## Ru(PF₃) adsorbed on Ru(0001) with a precoverage of 5.9 CO nm⁻², 1.02 nm² of surface per periodic cell
optB88-vdW//rev-vdW-DF2 results
remark: the same calculation in rev-vdW-DF2 missed its lab check on clean surfaces; a bond is so stretched that an adsorbate may be little more than its pieces; a ligand is bound by another atom than usual
coverage-induced change in adsorption energy from the clean surface (positive if weaker): 0.42 eV

## LuCd3 (space group Cmcm), r2SCAN structure, axes c < a < b
HSE06 + Boltzmann transport with a constant relaxation time results
remark: the same calculation in r2SCAN missed its lab check on Hall coefficients for a constant mean free path; the mean Hall coefficient's sign depends on the scattering that is assumed
weak-field ordinary Hall coefficient at 295 K with the magnetic field along the a axis: -1.09 ×10⁻¹⁰ m³/C
initial slope dρ_H/dB of the ordinary Hall resistivity for B ∥ b at 295 K (negative if electron-like): -0.331 ×10⁻¹⁰ m³/C
weak-field ordinary Hall constant at 295 K for a c-axis field (positive if hole-like): -0.749 ×10⁻¹⁰ m³/C
direction-averaged initial slope dρ_H/dB of the ordinary Hall resistivity at 295 K (negative if electron-like): -0.722 ×10⁻¹⁰ m³/C

## 2×1-reconstructed Si(001), otherwise H-terminated, reaction SiH2Cl2(g) → SiH2Cl* + Cl* (dissociative adsorption) at neighbouring atoms of two dimers in one row (bare Ge and bare Ge), cell cross-section 2.36 nm² parallel to the surface
HSE06-D3(BJ)//r2SCAN+rVV10 results
remark: r2SCAN+rVV10 missed its lab check on barriers; a barrierless path may exist
surface reaction barrier from the adsorbed reactant, E_act: 0.19 eV
E_TS relative to separated reactants: -0.39 eV
reverse barrier: 1.61 eV
overall barrier height, largest energy difference between any state and a later, higher one: 0.19 eV

## ZrO₂, tetragonal, S.G. P42/nmc, cation sites 3.12% Y and 3.12% Nb, cell and ions relaxed to zero stress, single Zr₃₀YNbO₆₄ SQS cell
DFT (PBEsol) results
remark: the same calculation in r2SCAN+rVV10 missed its lab check
average clamped static dielectric constant: 51.2
smallest principal value of ε_r^S (static): 20.4
second-largest principal static permittivity at constant strain: 63.9
greatest principal value of the static relative permittivity tensor at zero strain change: 69.3

## Pt(100) substrate with a pseudomorphic Nb coating
rev-vdW-DF2 results
remark: the same calculation in r2SCAN+rVV10 missed its lab check on wetting; the program warned about an electronic state
E_b(1 ML) = (E_slab + N E_atom − E_ML/slab)/N: 7.71 eV

## zircon (ZrSiO₄), bismuth at the zirconium position
DD-RSH-CAM results
remark: a charge may not be stable; this method missed its lab check on levels
free-to-bound emission linewidth at 300 K (electron capture in charge state 0): 0.77 eV

## cuprite red copper oxide, chromium interstitial, chemical potentials referenced to the elemental phases
r2SCAN with HSE06 band edges results
remark: a lower state may be missing; the guest may have taken a host atom's site; not checked against measurements
defect formation energy E^f for a mid-gap Fermi level: 1.55 eV
defect charge state q (E_F at midgap): 1 e

## dried amorphous SiO₂ surface with strained, exposed Si and a free OH density of 1.4 nm⁻², B atom (in BF2; bonded to 2 F, and to O of the surface) of reacted BF3 (split into BF2 (on O) and F (on Si)), surface coverage 0.69 nm⁻²
r2SCAN ΔSCF on r2SCAN+rVV10 geometries results
remark: not checked against measurements; one small patch, and a learned potential made the glass; the surface is metastable, as it has a lower form; other products may be lower
B 1s CLS relative to B coordinated to 3 F in an isolated BF₃ molecule: -1.95 eV
B 1s CLS in the initial-state approximation, relative to B bonded to 3 F in an isolated BF₃ molecule: -0.28 eV
B 1s final-state shift (screening part only) vs. B bonded to 3 F in BF₃(g): -1.67 eV

## the gas-phase dissociation SnH3(SH)⁻ → SnH2(SH)⁻ + H
ωB97M-V//ωB97X-D3(BJ) results
remark: not checked against measurements
dissociation energy at 0 K: 1.09 eV

## InGaZnO₄ (indium gallium zinc oxide) (space group P2/m), rhodium at the gallium position, Ga and Zn ordered in rows, charge +1, spin 1/2, about Cs symmetry, nucleus: Rh with 5 O at 1.86 to 2.05 Å, part of the defect and with the most spin
r2SCAN on HSE06 geometries results
local spin population from Voronoi analysis: 0.614 electrons

## Ni₂Si (dinickel silicide) (space group Pnma)
DFT (r2SCAN) results
remark: not checked against measurements
Si s-orbital share of the PDOS at E_F: 2 %
PDOS_Si-p(E_F)/ΣPDOS(E_F): 21 %
Ni s-orbital share of the PDOS at E_F: 4 %
PDOS_Ni-p(E_F)/ΣPDOS(E_F): 3 %
Ni d-orbital share of the PDOS at E_F: 71 %

## N at a subsurface interstitial site of the Al/Ir-terminated IrAl(110) surface, N: 2.0 at./nm², strongest-binding site ≤ 2.15 Å deep
r2SCAN+rVV10 on rescaled rev-vdW-DF2 geometries results
remark: the same calculation in rev-vdW-DF2 missed its lab check on pure metals
N absorption energy E_abs referenced to gas-phase NH₃ − 3/2 H₂ (negative values are exothermic): 3.42 eV
E − E(N on surface): 2.25 eV

## pseudomorphic Ru on Rh(110), 2 monolayers
r2SCAN+rVV10 results
remark: the slab's magnetism may be an artefact
WF: 4.51 eV
nearest-neighbour distance between first-layer atoms and substrate Rh atoms: 2.71 Å
atoms-in-molecules (AIM) charge per atom of the first layer: 0.09 e
absolute Hirshfeld spin moment per atom of the top layer: 0.01 Bohr magnetons
top-layer d-band center, ε_d − E_F: -1.53 eV

## CH₄* on Al/Rh-terminated RhAl(110)
optB88-vdW//rev-vdW-DF2 results
remark: the same calculation in rev-vdW-DF2 missed its lab check
adsorption energy, with more negative values meaning stronger binding: -0.16 eV

## gaseous i-C3F7I, name: heptafluoro-2-iodopropane
PBE0-D3(BJ)//ωB97X-D3(BJ) results
remark: not checked against measurements
EA_v: 0.35 eV
adiabatic electron affinity: 1.87 eV
anion vertical electron detachment energy (VEDE): 3.21 eV

## hydroxylated m-ZrO₂(1̄11), bridging OH coverage 4.5 nm⁻², reaction Hf(NMe2)4 → Hf(NMe2)3* + NMe2* (Hf(NMe2)4 = tetrakis(dimethylamido)hafnium), cell footprint 1.33 nm²
ωB97M-V//r2SCAN+rVV10 results
remark: r2SCAN+rVV10 missed its lab check on barriers
E_TS relative to the separated reactants: -1.77 eV

## I_Co in FM Co(0001) (site depth 1.9 Å)
RPBE on rescaled rev-vdW-DF2 geometries results
remark: the same calculation in rev-vdW-DF2 missed its lab check on pure metals
ΔE_sub for μ(I) = E(HI gas) − ½ E(H₂ gas) and μ(Co) = E(FM solid Co): 3.67 eV
ΔE_seg (this site minus the equivalent site at 4.0 Å depth): 0.29 eV

## electron-impact cracking of W(C₆H₆)(CO)₃ gas to W(C₆H₆)(CO)₂⁺ + CO + 2e⁻
r2SCAN-D4//ωB97X-D3(BJ) results
remark: not checked against measurements
thermochemical threshold at 0 K: 9.83 eV

## bare monoclinic HfO2(-111), surface O atom (bonded to 2 Hf, and to In of the adsorbate; level with the adsorbate-free surface's top heavy atom) beside intact adsorbed InMe3, coverage 0.76 per nm²
PBEsol ΔSCF on r2SCAN+rVV10 geometries results
remark: its lab check passed, but had no case like this
O 1s XPS binding energy referred to the vacuum level of the surface before adsorption and calibrated to a single measured peak: 534.92 eV
oxygen 1s core-electron binding energy shift (ΔCEBE) from the same level in the substrate: -0.73 eV

## gas-phase dissociative electron attachment e⁻ + Mo(NtBu)(OH) → Mo(OH)⁻ + NtBu
ωB97M-V//ωB97X-D3(BJ) results
remark: not checked against measurements
thermochemical threshold at 0 K: 4.00 eV

## PF₂ surface species on a CoSi₂(111) slab with silicon termination
r2SCAN+rVV10//rev-vdW-DF2 results
remark: the same calculation in rev-vdW-DF2 missed its lab check
formation energy w.r.t. HF(g) + PH₃(g) + H₂(g): -1.78 eV

## Si-terminated (112) slab of tetragonal WSi₂ with Ru substituted at one Si site 2.5 Å below the surface
rev-vdW-DF2 results
vertical position of Ru above the clean surface's outermost atoms: -2.27 Å
shift of Ru from its lattice site: 0.27 Å
closest ruthenium–silicon contact distance: 2.48 Å
closest ruthenium–tungsten contact distance: 2.49 Å
Bader charge of the ruthenium atom: -0.54 e
maximum displacement of the host atoms: 0.51 Å

## Ti2Ni-type Hf₂Rh, after r2SCAN structural relaxation
r2SCAN + SOC + Boltzmann transport with a constant mean free path results
remark: the same calculation in r2SCAN missed its lab check; the mean Hall coefficient's sign depends on the scattering that is assumed; may not be converged
weak-field ordinary Hall coefficient at 295 K: 1.32 ×10⁻¹⁰ m³/C

## single gas-phase pair of neutral Al and I atoms, lowest-lying state found, measured from the free-atom dissociation limit
scalar-relativistic CCSD(T) results
remark: not checked against measurements
interaction potential at an internuclear distance of 2.2 Å: -3.115 eV

## Ru(EtCp)2 adsorbed on bare Ta(110), adsorbed as the whole molecule, 0.81 per square nanometre
r2SCAN+rVV10 results
remark: partly dissociated, with a bond stretched by over 18%; at best metastable, as a reacted form is lower in r2SCAN+rVV10
shortest bond from adsorbate Ru to surface Ta: 2.84 Å
shortest bond from adsorbate C to surface Ta: 2.23 Å
shortest bond from adsorbate H to surface Ta: 2.05 Å
largest change in Ru-C bond length on adsorption: 0.594 Å
largest Δr(C–C) upon adsorption: 0.103 Å
largest change in C-H bond length on adsorption: 0.077 Å

## bare Mo(110), ordered monolayer of the phosphonic acid C10H6F17O3P (R-PO(OH)2 → RPO3H* + ½ H2, R = 1H,1H,2H,2H-perfluorodecyl)
optB88-vdW on rev-vdW-DF2 geometries results
remark: not checked against measurements; a small difference, which magnifies errors
energy change per molecule added on taking the packing density from 2.38 to 2.86 per nm² (negative if energy is released): -4.5 eV
energy change per molecule added on taking the packing density from 2.86 to 3.58 per nm² (negative if energy is released): -4.2 eV

## BN (boron nitride) (space group F4̄3m), arsenic at the nitrogen position, zero net charge
DFT (r2SCAN) results
distance between As and its 4 nearest B neighbours: 1.82 Å
As–B bond-stretching force constant (4 nearest B neighbours): 26.1 eV/Å²

## pristine W(110), reaction Ru(EtCp)2 → C14H17Ru* + H* (by C-H scission; Ru(EtCp)2 = bis(ethylcyclopentadienyl)ruthenium) at a full inhibitor layer of aniline (bound by aniline → C6H6N* + ½ H2; 2.0 per nm²), 1.48 nm² supercell, gas pressure 10 Pa
transition-state theory on optB88-vdW//r2SCAN+rVV10 results
remark: not checked against measurements; with estimated vibrations
Arrhenius activation energy of the surface reaction starting from the adsorbed state at 250 °C: 0.46 eV
log k (base 10, k in s⁻¹) for the surface reaction from the adsorbed state at 250 °C: 8.2
log10 of the rate constant of the reverse reaction in s⁻¹ at 250 °C: 4.5
log10 of the reaction probability at 250 °C: -0.1

## bare TiN(100) surface, intact adsorbed BCl3, surface coverage 0.86 nm⁻²
r2SCAN on r2SCAN+rVV10 geometries results
WF after adsorption: 3.58 eV

## reactant complex of the gas-phase reaction HfI4 + cyclo[NHSiH2NHSiH2] → Hf(cyclo[NSiH2NHSiH2])I3 + HI, singlet; second reactant: a molecular model of a silazane ring of two Si; surface modeled: silicon nitride
ωB97M-V//ωB97X-D3(BJ) results
remark: not checked against measurements; a structure keeps a stray imaginary mode
298 K enthalpy referenced to the isolated reactants: -91.4 kJ mol⁻¹

## RuO4 adsorbed on Al-terminated RuAl(100) precovered with 6.5 CH3 per nm², 1.07 nm² cell
rev-vdW-DF2 results
remark: this method missed its lab check on clean surfaces; the surface itself rearranges; the layer rearranges into a higher form than its reference, and a lower one may exist
adsorption energy, with more negative values meaning stronger binding: -6.15 eV
coverage-induced change in adsorption energy from the clean surface (positive if weaker): 1.72 eV

## fluorinated wurtzite ZnO(10-10), with 11.9 F per nm², reaction Zn(CF3COO)* + F* → Zn vacancy + ZnF(CF3COO)(g) at a top Zn atom (originally bonded to 4 F and 1 O), 1.34 nm² cell
r2SCAN+rVV10 results
remark: not checked against measurements; the surface is metastable, as it has a lower form
desorption energy of the etching product: 2.98 eV